Calculated properties

uncovered (111) face of iridium, surface Ir atom (bonded to H and 9 Ir, and to Si of the adsorbate; 0.2 Å above the adsorbate-free surface's top heavy atom) beside reacted SiH2 (split into SiH (on Ir) and H (on Ir)), surface coverage 0.98 nm⁻² by r2SCAN+rVV10 (remark: other products may be lower) => Ir-H bond distance 1.60 Å, shortest Ir–Ir bond length 2.68 Å, longest Ir–Ir bond 2.87 Å, r(Ir_surf–Si_ads) 2.36 Å